Simulation summary

- As1 Fe4 P1 (space group P4mm), (001) biaxial strain, ε = +2.4%: DFT (PBEsol) (remark: doubtful) strain energy E_s 10.44 meV/atom
- InGaAlAs3 (space group P3m1), +1.5% uniaxial strain along [11-20]: SevenNet-0 (machine-learned potential) strain energy E_s 1.119 meV/atom, stress along the uniaxial loading direction (positive for tension) 0.930 GPa
- Bi2 Ge1 Sn1 Te5 (space group R3m), (0001) biaxial strain, ε = -0.5%: rev-vdW-DF2 strain energy E_s 0.398 meV/atom, half-trace of the in-plane stress tensor (compression negative) -0.341 GPa
- rutile TiO₂ (space group P4₂/mnm), (001) biaxial strain, ε_∥ = +1%, ε_⊥ = 0: DFT-LDA strain energy E_s 3.186 meV/atom, half-trace of the in-plane stress tensor (compression negative) 4.934 GPa
- N2 Ta1 Ti1 (space group P4/mmm), (001) biaxial strain, ε = +2%: AM05 (remark: doubtful) strain energy E_s 17.84 meV/atom
- CdZnTe2 (space group P3m1), +1.6% uniaxial strain along [1-100], other dimensions held: bond-order (force field) strain energy E_s 1.822 meV/atom, stress along the uniaxial loading direction (positive for tension) 1.138 GPa
- In4 S2 Se1 Te1 (space group Pm), (001) biaxial strain, ε_∥ = -2.25%, ε_⊥ = 0: DFT (PBEsol) strain energy E_s 5.989 meV/atom, half-trace of the in-plane stress tensor (compression negative) -1.722 GPa
- Ge1 Sc2 Te4, ultrathin sheet, uniaxial ε = +1.6% along the shortest lattice translation: PET-OMat-S (machine-learned potential) strain energy E_s 1.317 meV/atom, σ_2D (uniaxial, tensile positive) 1.208 N/m
- In7GaP4As4 (space group Pmm2), +1.6% biaxial strain in the (001) plane, other dimensions held: PET-MAD-S 1.6 (machine-learned potential) strain energy E_s 5.485 meV/atom, half-trace of the in-plane stress tensor (compression negative) 2.021 GPa
- O6 Pb2 Ti1 Zr1 (space group P4mm), under uniaxial strain of -0.5% in the [110] direction: DFT (PBE) strain energy E_s 0.059 meV/atom, stress along the uniaxial loading direction (positive for tension) -0.461 GPa
- Ge1 O8 Si3 (space group Cmmm), (001) biaxial strain, ε_∥ = +1%, ε_⊥ = 0: DFT (PBEsol) strain energy E_s 2.602 meV/atom, half-trace of the in-plane stress tensor (compression negative) 5.485 GPa
- F6 In1 Y1 (space group P4/mmm), (110) biaxial strain, ε = -1.5%: PET-MAD-S 1.6 (machine-learned potential) strain energy E_s 3.782 meV/atom, half-trace of the in-plane stress tensor (compression negative) -2.160 GPa